formula & space group & theory & density of electronic states g(E) within roughly 0.2 eV on either side of the Fermi level [states/eV per atom] \\
\hline
monoclinic ordered Hf$_{0.25}$Ti$_{0.75}$Si & #6 & DFT-PBE & 0.301 \\